Simulation summary

crystal  case  theory  remark  result
monoclinic ZrO2(010) sandwiched between TiN(001) electrodes with an excess of 5.5 O atoms/nm²  O atom (bonded to 1 Ti at 1.77 Å and 1 Zr at 1.99 Å with an angle of 143°; 3.9 Å from the defect's centre; 1.8 Å into the monoclinic ZrO2(010) from the electrode's outer plane) at Al on Zr's site (3.4 Å into the monoclinic ZrO2(010) from the electrode's outer plane) in a stack  r2SCAN ΔSCF  atoms' shifts narrowly missed their lab check; one small model of the interface; includes a wider rearrangement of the stack; atoms move off their sites; the oxide's binding energies are probably too high  core-level O 1s binding energy (from the Fermi level, calibrated to one measured line) 529.61 eV
dissociation of an isolated IrHCl3 molecule into IrHCl2 and Cl⁻ upon capture of a free electron  -  B2GP-PLYP-D3(BJ)//ωB97X-D3(BJ)  not checked against measurements  thermochemical threshold energy at 0 K -1.06 eV